DFT results

Ni4Pt4Fe in No. 139 by PBEsol -> magnetic moment per atom 0.8 μB per atom
NiPd7Cu2 in Amm2 by r²SCAN -> magnetic moment per atom 0.3 μB per atom
FeMn2Hf3 in No. 123 by WC -> magnetic moment per atom 0.2 μB per atom
TaTiFe in Imma by AM05 -> magnetic moment per atom 0.3 μB per atom
AlCo2Mo(110) surface in No. 225, 8.2-Å-thick slab by HSE06 -> magnetic moment per atom 0.7 μB per atom
HfTi3Mn2 in P4/mmm, (101) surface, 8.6 Å film by rMS-RPBEl (remark: doubtful) -> magnetic moment per atom 0.2 μB per atom
Zn4MnZr in No. 216 by r²SCAN -> magnetic moment per atom 0.2 μB per atom
CsMnBr3 in P63/mmc, (10-10) surface, 6.5 Å film by PBEsol (remark: not the ground state) -> magnetic moment per atom 1.0 μB per atom
orthorhombic TiGdO3(100) surface, 8.4-Å-thick slab by r²SCAN -> magnetic moment per atom 1.6 μB per atom
Co3Cr, slab model of the (0001) surface, ≈8 Å thick, Co → Ir substitution at the outermost Co sites by PBEsol -> magnetic moment per atom 0.0 μB per atom
PtCo(100) surface in No. 129, 10.7-Å-thick slab by PBEsol -> magnetic moment per atom 1.1 μB per atom
Pt2Fe3, slab model of the (001) surface, thickness ≈ 9 Å, indexed as {100} in the underlying cubic cell, Mn substituted for the outermost Fe by r²SCAN -> magnetic moment per atom 2.5 μB per atom